When Ba3Bi4O12 in Im-3m is calculated with PBEsol, the shear modulus of elasticity is 70 GPa and the elastic modulus (E) is 175 GPa.